Q: What does r2SCAN+rVV10 give for the band of the C-C stretch of CH bonded to two C and Hf (mixed with the bend of CH bonded to two C and Hf; the 2nd highest in wavenumber of 3 such; 6 modes per cell) at the reacting site after the step O-H* + Hf(MeCp)2Me(OMe) → O-Hf(MeCp)2(OMe)* + CH4 on (101)-oriented alpha-cristobalite SiO2 with 4.9 Q3 Si-OH surface sites per nm² (1.6 nm² cell) (remark: the product may have lower forms)?
A: The ⟨d⟩ of the stretching bonds is 1.416 angstrom, the longitudinal interatomic force constant (Cartesian IFC) of the bond is 29.0 eV/Å² and the weight of the assigned motion in the band is 52 %.

Task: estimate the rev-vdW-DF2 result for the band of the Si-H stretch of SiH bonded to Ge and two Si (one mode per cell) at the reacting site before the step SiH4(g) → SiH3* + H* (at two bonded surface atoms (bare Ge and bare Ge)) on otherwise H-covered Si(110) (1.3 nm² cell).
Answer: ⟨d⟩ of the stretching bonds 1.511 angstrom